Computed values

When CuHf2As3 (space group P-4m2) is calculated with PET-OMat-S (machine-learned potential), the bulk modulus is 108 GPa.
When Cs2RbIrO6 (space group Fm-3m) is calculated with MACE-MPA-0+D3(BJ) (machine-learned potential), the bulk modulus is 31 GPa.
We ran MACE-MPA-0 (machine-learned potential) on Ti2W2C3 (space group C2/m) and found that its bulk modulus is 255 GPa.
We ran PET-OMat-S+D3(BJ) (machine-learned potential) on Sb2Se2BrCl (space group Cm) and found that its bulk modulus is 22 GPa.
We ran DFT (PBEsol) on BaZn2AgSi (space group I4mm) and found that its bulk modulus is 65 GPa.
We ran PET-OMat-S (machine-learned potential) on Ba2Mg2Bi2O (space group P63/mmc) and found that its bulk modulus is 34 GPa.
We ran HSEsol on BaCdPt2Ga (space group I-4m2) and found that its bulk modulus is 90 GPa.
We ran hybrid DFT (HSE06) on CsNaCd2Sb2 (space group P-3m1) and found that its bulk modulus is 25 GPa.
When Cs2PdH6 (space group Fm-3m) is calculated with PET-OMAD-S (machine-learned potential), the bulk modulus is 13 GPa.
When cubic SrF2 is calculated with DFT (r2SCAN), the bulk modulus is 75 GPa. Experiment gives SrF2 (Fm-3m) a bulk modulus of 69.44 GPa (fluorite, 295 K, isothermal, ultrasonic pulse).
We ran PET-OMAD-S (machine-learned potential) on Ag2Se (space group Pnma) and found that its bulk modulus is 72 GPa.
When AlIn2GaO6 (space group P-6m2) is calculated with DFT (PBEsol), the bulk modulus is 191 GPa.
When LiLuS2 (space group R-3m) is calculated with vdW-DF2, the bulk modulus is 49 GPa.
We ran DFT (PBEsol) on W2Al (space group I4/mcm) and found that its bulk modulus is 244 GPa.
We ran DFT (PBEsol) on ordered In0.25Ga0.75N (space group Cm) and found that its bulk modulus is 170 GPa.
We ran DFT (PBEsol) on MgTi2Zr (space group P4mm) and found that its bulk modulus is 81 GPa.